Computed values

Within PBE+D3(BJ), TiS₂ (P3̄m1) (remark: doubtful) is found to have a ħω_p (directional average) of 1.635 eV, a bare in-plane plasma frequency ωp,ab of 1.609 eV and a c-axis unscreened plasma energy of 1.687 eV.
Within GGA-PBEsol, W3Ag (R-3m) (remark: doubtful) is found to have a ħω_p (directional average) of 5.360 eV and a c-axis unscreened plasma energy of 5.331 eV.
SbIn (Pm-3m) (on the lattice of RhIn) was studied in GGA-PBE, where its ħω_p (directional average) equals 14.21 eV and its orientation-averaged ρλ product equals 4.447 10⁻¹⁶ Ω m².
Mg2Sn (P63/mmc) (on the lattice of Ti2Sn) was studied in GGA-PBEsol, where its ħω_p (directional average) equals 5.771 eV, its c-axis unscreened plasma energy equals 5.929 eV, its orientation-averaged ρλ product equals 15.24 10⁻¹⁶ Ω m², its ρ0λ within the basal plane equals 15.95 10⁻¹⁶ Ω m² and its c-axis resistivity–mean free path product equals 14.00 10⁻¹⁶ Ω m².